Simulation summary

We ran DFT-HSE06 on NiVO<sub>4</sub> in C2/m (remark: the magnetic order is undecided) and found that its maximum atomic magnetic moment μ<sub>max</sub> is 0.90 μ_B, its magnetization is 0.18 T and its energetic preference for ferromagnetism over the lowest-lying alternative ordering is -1 meV per magnetic atom.